Calculated properties

crystal & symmetry & system & theory & remark & enthalpy of formation [eV atom⁻¹] \\
\hline
Sc$_3$Se$_2$Si & C2/c & - & PET-OMat-S (machine-learned potential) & - & -1.4 \\
GaTaV$_2$ & P4/mmm & - & OFR2 & doubtful: it includes the strain energy of another functional's geometry & -0.2 \\
Hg2Zn6S6TeSe & Pm & - & GGA-PBEsol & - & -0.5 \\
O$_4$Rb$_3$Tc & I-42m & - & GGA-PBEsol & - & -1.6 \\
Co$_2$Cu$_2$MgY & Imm2 & - & SevenNet-l3i5 (machine-learned potential) & - & -0.2 \\
O$_{11}$Ta$_2$W$_2$ & R-3m & - & r²SCAN+D3(BJ) & - & -2.6 \\
SbSc$_4$SnTe$_2$ & P2/m & - & SCAN & doubtful: it includes the strain energy of another functional's geometry & -1.1 \\
HfMg$_2$O$_{10}$Ti$_3$ & Cm & - & SevenNet-0 (machine-learned potential) & - & -3.1 \\
Ag$_2$CuInSe$_4$ & I-42m & - & rMS-RPBEl & doubtful: it includes the strain energy of another functional's geometry & -0.1 \\
Al$_3$As$_4$Ga$_5$Sb$_4$ & Cm & - & optPBE-vdW & doubtful: it includes the strain energy of another functional's geometry & -0.3 \\
NbS$_8$Sn$_3$ & P2/m & isolated sheet, 1 monolayer & HSE06+D3(BJ) & doubtful: it includes the strain energy of another functional's geometry & -0.6 \\
Cs4CuNi3As4 & P1 & - & GGA-PBEsol & - & -0.3 \\